Computed values

Formula & Space group & Case & Theory & Remark & Highest zone-center phonon frequency [cm-1] \\
\hline
vanadium gallium germanide VGaGe & P3112, No. 151 & - & PET-OMat-S (machine-learned potential) & without LO-TO splitting & 295 \\
Ag-Ir compound Ag2Ir5 & I4/mmm, No. 139 & - & DFT-PBEsol & without LO-TO splitting & 208 \\
C20H12N4S4 & C2/c & at 2 GPa & PET-OMat-S+D3(BJ) (machine-learned potential) & without LO-TO splitting & 3201 \\
Co-Ni compound Co2Ni & C2/m, No. 12 & - & EAM (force field) & without LO-TO splitting & 317 \\
In7P5Sb2 & R3m, No. 160 & - & GFN1-xTB (tight binding) & without LO-TO splitting & 337 \\
tin zinc sulfide Sn3ZnS4 & Pm-3m, No. 221 & - & DFT (LDA) & without LO-TO splitting & 156 \\
Ag-Cu compound Ag6Cu & R-3, No. 148 & - & GFN1-xTB (tight binding) & without LO-TO splitting & 159 \\
titanium platinum cobalt silicide TiPtCo2Si4 & Pm, No. 6 & - & MACE-MPA-0 (machine-learned potential) & without LO-TO splitting & 361 \\
hafnium palladium nickel germanide HfPd2NiGe2 & P-4m2, No. 115 & - & SevenNet-l3i5 (machine-learned potential) & without LO-TO splitting & 201 \\
cobalt niobium silicide Co6NbSi4 & P-6m2, No. 187 & - & PET-OMat-S (machine-learned potential) & without LO-TO splitting & 451 \\
C28H14Cl2N4 & P-1, No. 2 & +1.5% biaxial strain in the (001) plane & rVV10 & without LO-TO splitting & 3120 \\
tungsten sulfide WS2 & - & two-dimensional structure, +1% biaxial strain in its plane & Stillinger-Weber (force field) & without LO-TO splitting & 487 \\
lutetium tantalum niobium oxide Lu2TaNbO8 & P2, No. 3 & - & SevenNet-0 (machine-learned potential) & doubtful: it relaxed to a cell whose proportions differ from the given one's by over 8%; without LO-TO splitting & 777 \\
C9H9ClO3 & P21, No. 4 & at 0.5 GPa & r²SCAN+D3(BJ) & without LO-TO splitting & 3225 \\
SrAg4Sb4 & I4/m & - & DFT-PBEsol & without LO-TO splitting & 193 \\
W-Ta-Ag compound WTa5Ag2 & P-4m2, No. 115 & - & DFT-PBEsol & without LO-TO splitting & 219 \\